DFT results

beryllium aluminum silicate [P6/mcc] was studied in HSE (remark: of the electrons alone, at long wavelengths), where its refr. index equals 1.55 and its birefringence Δn equals 0.00297. Experimentally, it has a refractive index of 1.56 (beryl, at 589 nm, birefringent) and a size of the birefringence of 0.006 (beryl, at 589 nm, uniaxial negative).